Computed values

With SOGGA, we obtain for Co3PdNi2 [P3m1] a computed Eg of 0.00 eV.
With DFT (LDA), we obtain for Ga2NAs [R3m] (remark: doubtful) a DOS within ~0.4 eV of EF of 0.122 states/eV per atom.